| crystal | symmetry | system | method | remark | result |
|---|---|---|---|---|---|
| CsCl-type scandium antimonide | - | - | rVV10 | doubtful | avg. Fermi velocity vF 2.839 10⁵ m/s |
| Hg7O3Cl2 | Pbcm | +1% biaxial strain in the (001) plane | HSE06 hybrid DFT | - | longest O–X distance (X = first-shell neighbor) 2.319 angstrom; (001) out-of-plane strain -1.566 % |